Task: estimate the r2SCAN+rVV10 result for magnesium tungsten oxide (space group No. 14) (remark: doubtful).
Answer: hole conductivity effective mass (directional harmonic mean) 3.486 m₀